{"compound": "ordered Sn0.375Ge0.3125Si0.3125", "space_group": "No. 156", "system": "+1% biaxial strain in the (0001) plane", "method": "SOGGA", "mean atomic volume [Å³ per atom]": 26.1}
{"compound": "RuAl2", "space_group": "No. 139", "system": "+2% uniaxial strain along [110]", "method": "r²SCAN", "mean atomic volume [Å³ per atom]": 13.9}